cubic NpCs2I6 in Fm-3m by GGA-PBEsol → ρ 5.212 g/cc, mean nearest-neighbour (NN) spacing 3.224 angstrom, cell parameter a 11.72 angstrom, mean first-shell distance ⟨R⟩ for the I site 2.961 angstrom
monoclinic Nb4Hf in C2/m by HSEsol → mean density of states in a window of roughly ±0.2 eV centred on EF 1.063 states/eV per atom
Bi2OS2 in P4/nmm, -1.5% biaxial strain in the (001) plane by rev-vdW-DF2 → orientationally averaged effective hole mass (harmonic average) 0.195 m₀, strain energy per atom 5.848 meV per atom, average in-plane stress (σxx + σyy)/2 (tensile > 0) -2.752 GPa
tetragonal Al4CoMn3 in P4/mmm by r2SCAN meta-GGA → net spin moment 0.98 Bohr magnetons per atom
orthorhombic HgLi2GeS2Se2 in Fmm2 by PET-MAD-S 1.6 (machine-learned potential) → shear modulus (VRH average) 18.39 GPa, isotropic Young's modulus in the Voigt–Reuss–Hill (VRH) scheme 47.64 GPa, ν_VRH 0.295, vL (polycrystal) 3.711 km/s, vt (polycrystal) 2.000 km/s, θD from the mean sound velocity 233.8 K
rhombohedral AuIrBa2 in R3m, -2.4% biaxial strain in the (0001) plane by SevenNet-l3i5 (machine-learned potential) → strain energy per atom 18.97 meV per atom, average in-plane stress (σxx + σyy)/2 (tensile > 0) -3.525 GPa
spinel CdY2S4 by SevenNet-0 (machine-learned potential) → volume per atom 25.9 A^3/atom
rhombohedral ZnMg4Te5 in R3m by PET-OMAD-S (machine-learned potential) → bulk modulus 36 GPa
tetragonal SnGeO4 in I-4 by SCAN0 → calculated direct band gap 5.959 eV
monoclinic Fe6Mn in C2/m by N12 (remark: not the ground state; doubtful: it includes the strain energy of another functional's geometry) → heat of formation 0.08 eV/atom
Pt3AgCu4 in Pmm2 by GGA-PBEsol → volume per atom 13.5 A^3/atom
orthorhombic Pt5Co in Cmmm by DFT-LDA → mean density of states in a window of roughly ±0.2 eV centred on EF 1.392 states/eV per atom, degree of spin polarisation around EF -31.47 %, largest local spin magnetic moment μ_spin 1.975 μB
tetragonal CoMg4STe4 in I-4 by mBEEF (remark: doubtful) → me* 2.81 m₀
orthorhombic TaTi3C3 in Cmcm by GGA-PBEsol → lowest Γ-point phonon frequency excluding acoustic modes (imaginary reported as negative) 129.8 cm-1
orthorhombic Ta2ScLuN4O2 in Fmm2 by LC-ωPBE → calculated band gap 6.83 eV
monoclinic BaSiP2O8 in C2/m by r2SCAN meta-GGA (remark: doubtful) → orientationally averaged effective hole mass (harmonic average) 2.066 m₀